DFT results

1. ordered Sn₀.₂₅Si₀.₇₅ (Imm2, no. 44): CHGNet 0.3.0 (machine-learned potential) atomic volume 23.9 Å³ per atom
2. Ta₂NbIr (Fm3̄m, no. 225): rev-vdW-DF2 density of states N(E) averaged over approximately EF ± 0.2 eV 0.448 states/eV per atom, average Fermi velocity 3.484 10⁵ m/s
3. MnNi5 (Cmmm), on the lattice of TaNi5: HSE06 density of states N(E) averaged over approximately EF ± 0.2 eV 0.306 states/eV per atom, spin polarization near the Fermi level -31.55 %, highest spin moment of any atom 3.992 Bohr magnetons
4. Sc₄As₃S (Cmmm, no. 65): MACE-MPA-0 (machine-learned potential) isotropic shear modulus μ (Hill approximation) 59.87 GPa, VRH Young's modulus 144.9 GPa, Poisson's ratio (Hill) 0.210, longitudinal sound velocity vl (polycrystalline) 5.996 km/s, isotropic aggregate VS 3.632 km/s, ΘD (elastic) 440.5 K